## Ni8Zn36Ga5 (P-43m)
r²SCAN results
average Ni Bader charge: -0.46 e
average Zn Bader charge: 0.09 e
average Ga Bader charge: 0.11 e

## olivine FePO4 (Pnma)
r2SCAN+U results
average Fe Bader charge: 2.03 e
average P Bader charge: 3.88 e
average O Bader charge: -1.48 e

## Zr$_{2}$GaAl$_{5}$ (Pbam)
r²SCAN results
average Zr Bader charge: 0.87 e
average Ga Bader charge: -0.98 e
average Al Bader charge: -0.15 e

## Ca$_{2}$Zn$_{3}$Ga (Cm)
r²SCAN results
average Ca Bader charge: 1.36 e
average Zn Bader charge: -0.62 e
average Ga Bader charge: -0.85 e

## Ge3Si2O(PO4)6 (P-31c)
r²SCAN results
average Ge Bader charge: 2.74 e
average Si Bader charge: 3.37 e
average P Bader charge: 3.93 e
average O Bader charge: -1.54 e

## Y$_{2}$AgIn (P4/mmm)
r²SCAN results
average Y Bader charge: 1.54 e
average Ag Bader charge: -1.58 e
average In Bader charge: -1.50 e

## Sr$_{2}$Cu$_{3}$Si$_{2}$ (C2/m)
r²SCAN results
average Sr Bader charge: 1.25 e
average Cu Bader charge: -0.44 e
average Si Bader charge: -0.60 e

## Sc3Bi2 (P4/m)
r2SCAN+rVV10 results
average Sc Bader charge: 1.27 e
average Bi Bader charge: -1.91 e

## Rb$_{2}$Sn$_{2}$BiP (P3m1)
r2SCAN+rVV10 results
average Rb Bader charge: 0.72 e
average Sn Bader charge: 0.13 e
average Bi Bader charge: -0.61 e
average P Bader charge: -1.09 e

## TlCuNpBr$_{6}$ (P-31c)
r2SCAN+U+rVV10 results
average Tl Bader charge: 0.72 e
average Cu Bader charge: 0.61 e
average Np Bader charge: 2.14 e
average Br Bader charge: -0.58 e

## Y3NiRu (Pmmn)
r²SCAN results
average Y Bader charge: 1.36 e
average Ni Bader charge: -1.73 e
average Ru Bader charge: -2.34 e

## ScZr (C2/m)
r²SCAN results
average Sc Bader charge: 1.04 e
average Zr Bader charge: -1.04 e